a shorted capacitor of polar (Pca21) ZrO2 (001) between Mo(110) electrodes, 8 cation planes thick, bcc Mo strained to fit the film, abrupt single-domain model, polarization counted from cubic fluorite, with 1/2 O added and 1/2 H added for each outermost cation at its top interface, polarized toward the top interface, at the interface that the polarization points toward; r2SCAN+rVV10 (remark: not checked against measurements); d_int (last cation plane of the film to first plane of the electrode): 2.74 Å; corrugation of the electrode plane nearest the film: 0.28 Å; QTAIM charge per unit area on the closer half of the electrode: 4.92 e/nm²; mean H Bader charge (outermost H sites of the film): -0.44 e; mean O Bader charge (outermost O sites of the film): -1.25 e; largest outward offset of the film's H from its terminal cation layer: 2.19 Å
a shorted capacitor of tetragonal (P4mm) PbZr0.5Ti0.5O3 (001) between Cr(001) electrodes, 17 cation planes thick, ending in PbO, ordered alloy, bcc Cr strained to fit the film, abrupt single-domain model, at the interface that the polarization points toward; r2SCAN+rVV10 (remark: not checked against measurements); d_int (last cation plane of the film to first plane of the electrode): 2.23 Å; corrugation of the electrode plane nearest the film: 0.61 Å; QTAIM charge per unit area on the closer half of the electrode: 2.21 e/nm²; mean O Bader charge (outermost O sites of the film): -1.26 e; largest outward offset of the film's O from its terminal cation layer: 0.06 Å
a shorted capacitor of polar (Pca21) ZrO2 (111) between Ru(0001) electrodes, 10 cation planes thick, hcp Ru strained to fit the film, abrupt single-domain model, polarization counted from cubic fluorite, at the interface that the polarization points away from; r2SCAN+rVV10 (remark: not checked against measurements); d_int (last cation plane of the film to first plane of the electrode): 2.89 Å; corrugation of the electrode plane nearest the film: 0.15 Å; QTAIM charge per unit area on the closer half of the electrode: 1.35 e/nm²; mean O Bader charge (outermost O sites of the film): -1.25 e; largest outward offset of the film's O from its terminal cation layer: 0.98 Å
wurtzite Al0.67Sc0.33N(0001) film sandwiched between Ti-terminated TiN(111) electrodes under short-circuit conditions, 8 cation planes thick, ordered alloy with zigzag chains of the rarer cation, rock-salt TiN strained to fit the film, abrupt single-domain model, with W in place of the metal of the electrode's first plane at its top interface, polarized away from the top interface, at the interface that the polarization points toward; r2SCAN+rVV10 (remark: not checked against measurements; the electrode is strained by up to 5.6%; an electrode reconstructed); d_int (last cation plane of the film to first plane of the electrode): 2.58 Å; corrugation of the electrode plane nearest the film: 0.27 Å; QTAIM charge per unit area on the closer half of the electrode: 0.31 e/nm²; mean N Bader charge (outermost N sites of the film): -2.23 e; largest outward offset of the film's N from its terminal cation layer: -0.50 Å
a shorted capacitor of wurtzite AlN (0001) between Ru(0001) electrodes, 8 cation planes thick, hcp Ru strained to fit the film, abrupt single-domain model, with 1/3 N removed for each outermost cation at its top interface, polarized away from the top interface, at the interface that the polarization points away from; r2SCAN+rVV10 (remark: not checked against measurements); d_int (last cation plane of the film to first plane of the electrode): 2.26 Å; corrugation of the electrode plane nearest the film: 0.42 Å; QTAIM charge per unit area on the closer half of the electrode: -3.83 e/nm²; mean N Bader charge (outermost N sites of the film): -2.02 e; largest outward offset of the film's N from its terminal cation layer: 0.52 Å
Pt(111)/w-AlN(0001)/Pt(111) capacitor in short circuit, 8 cation planes thick, fcc Pt strained to fit the film, abrupt single-domain model, with 1/3 N removed and 1/3 O added for each outermost cation at its top interface, polarized toward the top interface, at the interface that the polarization points toward; r2SCAN+rVV10 (remark: not checked against measurements; an electrode reconstructed); d_int (last cation plane of the film to first plane of the electrode): 2.22 Å; corrugation of the electrode plane nearest the film: 0.19 Å; QTAIM charge per unit area on the closer half of the electrode: -9.18 e/nm²; mean N Bader charge (outermost N sites of the film): -2.36 e; mean O Bader charge (outermost O sites of the film): -1.73 e; largest outward offset of the film's N from its terminal cation layer: -0.75 Å
zero-bias junction of FE Hf0.5Zr0.5O2(001) (Pca2_1) with O-terminated IrO2(100) on both sides, 8 cation planes thick, ordered alloy, rutile IrO2 strained to fit the film, abrupt single-domain model, polarization counted from cubic fluorite, with 1/2 O added and 1/2 H added for each outermost cation at its top interface, polarized toward the top interface, at the interface that the polarization points toward; r2SCAN+rVV10 (remark: not checked against measurements; the film reconstructed here); d_int (last cation plane of the film to first plane of the electrode): 1.92 Å; corrugation of the electrode plane nearest the film: 0.25 Å; QTAIM charge per unit area on the closer half of the electrode: -1.13 e/nm²; mean H Bader charge (outermost H sites of the film): 0.64 e; mean O Bader charge (outermost O sites of the film): -1.22 e; largest outward offset of the film's H from its terminal cation layer: 1.68 Å
short-circuited Ni/PbZr0.5Ti0.5O3/Ni heterostructure (tetragonal P4mm film, all layers (001)-oriented), 16 cation planes thick, ending in (Zr,Ti)O2 below and PbO above, ordered alloy, fcc Ni strained to fit the film, single domain, polarized toward the top interface, at the interface that the polarization points away from; r2SCAN+rVV10 (remark: not checked against measurements); d_int (last cation plane of the film to first plane of the electrode): 2.30 Å; corrugation of the electrode plane nearest the film: 0.52 Å; QTAIM charge per unit area on the closer half of the electrode: 2.59 e/nm²; mean magnetic moment in the electrode's first plane: 0.82 μB; mean O Bader charge (outermost O sites of the film): -1.22 e; largest outward offset of the film's O from its terminal cation layer: 0.34 Å
W(110)/w-Al0.67Sc0.33N(0001)/W(110) capacitor in short circuit, 8 cation planes thick, ordered alloy with zigzag chains of the rarer cation, bcc W strained to fit the film, abrupt single-domain model, with 1/3 N added for each outermost cation at its top interface, polarized toward the top interface, at the interface that the polarization points away from; r2SCAN+rVV10 (remark: not checked against measurements); d_int (last cation plane of the film to first plane of the electrode): 2.57 Å; corrugation of the electrode plane nearest the film: 0.25 Å; QTAIM charge per unit area on the closer half of the electrode: 3.35 e/nm²; mean N Bader charge (outermost N sites of the film): -2.01 e; largest outward offset of the film's N from its terminal cation layer: 0.91 Å
short-circuited Ru(0001)/HfO2(111)/Ru(0001) capacitor with a polar Pca2_1 film, 6 cation planes thick, hcp Ru strained to fit the film, abrupt single-domain model, polarization counted from cubic fluorite, with 1/2 N added for each outermost cation at its top interface, polarized toward the top interface, at the interface that the polarization points toward; r2SCAN+rVV10 (remark: not checked against measurements); d_int (last cation plane of the film to first plane of the electrode): 2.93 Å; corrugation of the electrode plane nearest the film: 0.17 Å; QTAIM charge per unit area on the closer half of the electrode: 3.49 e/nm²; mean N Bader charge (outermost N sites of the film): -1.14 e; mean O Bader charge (outermost O sites of the film): -1.27 e; largest outward offset of the film's N from its terminal cation layer: 1.80 Å
short-circuited Zr(0001)/HfO2(001)/Zr(0001) capacitor with a polar Pca2_1 film, 8 cation planes thick, hcp Zr strained to fit the film, abrupt single-domain model, polarization counted from cubic fluorite, at the interface that the polarization points toward; r2SCAN+rVV10 (remark: not checked against measurements; the electrode is strained by up to 7.1%; an electrode reconstructed); d_int (last cation plane of the film to first plane of the electrode): 2.72 Å; corrugation of the electrode plane nearest the film: 1.40 Å; QTAIM charge per unit area on the closer half of the electrode: 4.93 e/nm²; mean O Bader charge (outermost O sites of the film): -1.37 e; largest outward offset of the film's O from its terminal cation layer: 1.61 Å
zero-bias junction of FE Hf0.5Zr0.5O2(001) (Pca2_1) with Ti-terminated TiN(111) on both sides, 8 cation planes thick, ordered alloy, rock-salt TiN strained to fit the film, abrupt single-domain model, polarization counted from cubic fluorite, with Y in place of all the outermost cations and 1/2 O removed for each outermost cation at its top interface, polarized toward the top interface, at the interface that the polarization points away from; r2SCAN+rVV10 (remark: not checked against measurements); d_int (last cation plane of the film to first plane of the electrode): 2.77 Å; corrugation of the electrode plane nearest the film: 0.17 Å; QTAIM charge per unit area on the closer half of the electrode: 6.11 e/nm²; mean O Bader charge (outermost O sites of the film): -1.40 e; largest outward offset of the film's O from its terminal cation layer: 1.67 Å
short-circuited Au/PbTiO3/Au heterostructure (tetragonal P4mm film, all layers (001)-oriented), 17 cation planes thick, ending in PbO, fcc Au strained to fit the film, abrupt single-domain model, at the interface that the polarization points away from; r2SCAN+rVV10 (remark: not checked against measurements; the electrode is strained by up to 5.7%); d_int (last cation plane of the film to first plane of the electrode): 2.69 Å; corrugation of the electrode plane nearest the film: 0.32 Å; QTAIM charge per unit area on the closer half of the electrode: 0.94 e/nm²; mean O Bader charge (outermost O sites of the film): -1.15 e; largest outward offset of the film's O from its terminal cation layer: 0.35 Å
a shorted capacitor of tetragonal (P4mm) PbTiO3 (001) between Co-ended CoAl(001) electrodes, 16 cation planes thick, ending in TiO2 below and PbO above, CsCl-type CoAl strained to fit the film, abrupt single-domain model, polarized away from the top interface, at the interface that the polarization points away from; r2SCAN+rVV10 (remark: not checked against measurements); d_int (last cation plane of the film to first plane of the electrode): 2.36 Å; corrugation of the electrode plane nearest the film: 0.23 Å; QTAIM charge per unit area on the closer half of the electrode: 1.60 e/nm²; mean O Bader charge (outermost O sites of the film): -1.17 e; largest outward offset of the film's O from its terminal cation layer: 0.43 Å
wurtzite-phase ZnO (0001) layer between two grounded Co (0001) contacts, 8 cation planes thick, hcp Co strained to fit the film, abrupt single-domain model, at the interface that the polarization points toward; r2SCAN+rVV10 (remark: not checked against measurements; an electrode reconstructed); d_int (last cation plane of the film to first plane of the electrode): 2.30 Å; corrugation of the electrode plane nearest the film: 0.18 Å; QTAIM charge per unit area on the closer half of the electrode: -0.86 e/nm²; mean magnetic moment in the electrode's first plane: 1.84 μB; mean O Bader charge (outermost O sites of the film): -1.24 e; largest outward offset of the film's O from its terminal cation layer: -0.70 Å
shorted capacitor of wurtzite Al0.67Sc0.33N (0001) on Mo(110) and under Ti-ended TiN(111), 8 cation planes thick, ordered alloy with zigzag chains of the rarer cation, bcc Mo and rock-salt TiN strained to fit the film, abrupt single-domain model, polarized toward the top interface, at the interface that the polarization points away from; r2SCAN+rVV10 (remark: not checked against measurements; the top electrode is strained by up to 5.6%); d_int (last cation plane of the film to first plane of the electrode): 2.55 Å; corrugation of the electrode plane nearest the film: 0.28 Å; QTAIM charge per unit area on the closer half of the electrode: 3.39 e/nm²; mean N Bader charge (outermost N sites of the film): -2.01 e; largest outward offset of the film's N from its terminal cation layer: 0.87 Å